DFT results

At the PBEsol level, the band of the Hf-O stretch of O bonded to Hf and Si (mixed with the motion of the slab's own bonds; one mode per cell) at the reacting site after the step O-H* + Hf(NEtMe)4 → O-Hf(NEtMe)3* + HNEtMe on Si(100)-2×1 saturated with one OH and one H per dimer (OH groups aligned on one side of the row) (1.2 nm² cell) (remark: not checked against measurements; the product may have lower forms) shows a per-cell infrared absorption intensity for light polarized normal to the surface of 6.4 km/mol.

According to ωB97X-D3(BJ), gaseous W(vinyl)Cl5⁻ (doublet, anion of: pentachloro(vinyl)tungsten) has a W–C distance (center to ligand) of 2.129 Å, a shortest central atom–ligand distance d(W–Cl) of 2.295 Å, a maximum centre-to-ligand W–Cl distance of 2.385 Å, a smallest angle between W–C and W–Cl bonds at the same W atom of 79 °, a maximum C-W-Cl angle of 165 ° and a smallest Cl–W–Cl valence angle of 86 °.

At the LC-ωPBE-D3(BJ)/SMD//B3LYP-D4 level, the aqueous cleavage of the Si-N bond of SiF3-N(SiH3)2 (a cluster model of silicon nitride) by water (helped by NH3) (3 further explicit waters, etchant at 1 mol/L, an alternative to the lowest path found, associative path) (remark: this method missed its lab check; ωB97M-V's Si-N barriers are far below those from measured etch rates) shows a Gibbs free energy barrier at 25 °C (largest rise from the reactants or any preceding minimum) of 54.3 kJ mol⁻¹.

According to LAK on r2SCAN geometries, a Zn atom (bonded to 4 O; 3.26 Å from the defect) at an O vacancy (charge +2; the missing O was bonded to 2 In and 1 Ga; nearest metals In at 2.2 Å, Ga at 2.5 Å, Zn at 3.2 Å, Zn at 3.3 Å and In at 3.3 Å) in amorphous In-Ga-Zn oxide (In:Ga:Zn = 5:1:6) (remark: such values missed their lab check; a learned potential made the glass; includes a lasting rearrangement of the glass) has a ⁶⁷Zn C_Q of -15.7 MHz.

According to B2GP-PLYP-D3(BJ)//ωB97X-D3(BJ), the electron-impact fragmentation of RhI(CO)₃ gas into the cation Rh(CO)₃⁺ and the atomic anion I⁻ (remark: not checked against measurements) has a 0 K thermochemical limit for the reaction of 7.45 eV.

At the ωB97X-D3(BJ) level, gaseous SiCl3(OiPr) (name: trichloro(isopropoxy)silane) shows a Hirshfeld charge q(Si) of 0.40 e, an algebraically smallest Hirshfeld charge of an individual chlorine atom of -0.11 e, a highest net charge on an individual chlorine atom from Hirshfeld population analysis of -0.09 e and an isopropoxide ligand charge (Hirshfeld) of -0.09 e.

According to transition-state theory on optB88-vdW//r2SCAN+rVV10, HfI4 adsorbed on a full inhibitor layer of (dimethylamino)trimethylsilane (bound by SiMe3(NMe2) → SiC5H14N* + ½ H2; 1.9 per nm²) on bare (0001) face of ruthenium (1.57 nm² cell) (remark: not checked against measurements; with estimated vibrations) has a log10 k_des (k_des in s⁻¹) for desorption of the intact molecule at 150 °C of 12.6.

According to r2SCAN, an O atom (bonded to 4 Zn at 1.97 to 2.02 Å) in amorphous oxide of In and Zn in the atomic ratio 1:5 (defect-free, quenched sample 2) (remark: such values missed their lab check; a learned potential made the glass) has an oxygen-17 quadrupolar coupling C_Q of 2.92 MHz and a quadrupolar asymmetry parameter ηQ of 0.69.

According to PBEsol, polar orthorhombic (Pca21) ZrO2 with Se on 6.25% of the anion sites (stress-free, Zr32O60Se4 cell) (remark: not checked against measurements) has a theoretical bandgap (counting any defect levels) of 2.07 eV.

According to transition-state theory on ωB97M-V//r2SCAN+rVV10, the reaction C-H* + RuO4 → C-(RuO4·H)* on Si-CH₃-terminated amorphous SiO₂ (4.1 groups per nm²) (1.45 nm² cell, gas at 10 Pa) (remark: r2SCAN+rVV10 missed its lab check on sticking probabilities; a lower, reacted state exists; may include the release of crowding strain; one patch of a glass that a learned potential made; the slab may have a lower form) has an Ea(from adsorbed state, 250 °C) in the Arrhenius rate law of 1.25 eV, a base-10 logarithm of the unimolecular rate constant from the adsorbed state in s⁻¹ at 250 °C of -0.5, a log10 kr (reverse reaction, kr in s⁻¹) at 250 °C of -15.9 and a log10 of the forward rate per site in s⁻¹ at 250 °C, ignoring the reverse reaction of -7.3.

According to LAK on r2SCAN geometries, a Zn atom (bonded to 4 O; 2.76 Å from the defect) at interstitial H (charge -1; as H on metal; nearest metals In at 2.0 Å, In at 2.0 Å, Zn at 2.8 Å, In at 2.9 Å and In at 3.8 Å) in amorphous oxide of In and Zn in the atomic ratio 1:1 (remark: such values missed their lab check; a learned potential made the glass; usually not the lowest form at this charge) has a ⁶⁷Zn C_Q of -20.5 MHz.

At the r2SCAN-D4//ωB97X-D3(BJ) level, the gas-phase reaction Si(CH3)3(NHSi(CH3)3) + SiCl(OSiH3)3 → SiCl(CH3)3 + Si(CH3)3(NHSi(OSiH3)3) (second reactant: a molecular model of a chloride; surface modeled: silica) (remark: not checked against measurements) shows an enthalpy change from reactants to products at 298 K of -33.1 kJ mol⁻¹.